Calculated properties

Task: estimate the r²SCAN result for an O atom (bonded to 2 Ga and 1 Zn; 2.70 Å from the defect) at an O vacancy holding two H (charge 0; as two H on metals; the missing O was bonded to 2 In and 1 Ga; nearest metals In at 2.0 Å, Ga at 2.0 Å, In at 2.9 Å, Ga at 3.6 Å and Ga at 3.9 Å) in InGaZnO4 in the amorphous state (remark: not checked against measurements; a learned potential made the glass; includes a lasting rearrangement of the glass; with the core hole its sign may differ).
Answer: O 1s binding energy shift without final-state effects, relative to the O average in the defect-free film -0.21 eV and initial-state O 1s core-level shift (CLS) from the same atom's binding energy in the pristine structure 0.02 eV